Task: estimate the r²SCAN result for anatase TiO2 (I41/amd) with W on 6.25% of the Ti sites (1.8×10²¹ cm⁻³) (periodic array of neutral dopants, at the undoped r2SCAN lattice, no spin-orbit coupling) (remark: not checked against measurements).
Answer: fraction of the conduction band edge state on tungsten 18 % and exchange splitting of the conduction band minimum (minority minus majority spin) 0.312 eV